First-principles data

compound & case & theory & remark & transition-state H–C distance (reacting atoms) [Å] & transition-state La–O distance (reacting atoms) [Å] & transition-state O–H distance (reacting atoms) [Å] & shortest reacting La–C bond distance in the transition-state structure, of 5 [Å] & transition-state La···C separation, maximum of 5 reacting pairs [Å] \\
\hline
amorphous HfO2 with 6.7 OH per nm² & reaction O-H* + LaCp3 → O-La(C5H5)2* + CpH (LaCp3 = tris(cyclopentadienyl)lanthanum) at a full inhibitor layer of aniline (bound by aniline + OH* → C6H6N* + H2O; 4.2 per nm²), less one molecule per cell,, 1.19 nm² cell & r²SCAN+rVV10 & a surface atom is drawn up, over an unknown barrier; an unconfirmed saddle; one patch of a glass that a learned potential made & 1.34 & 2.51 & 1.30 & 2.98 & 3.93 \\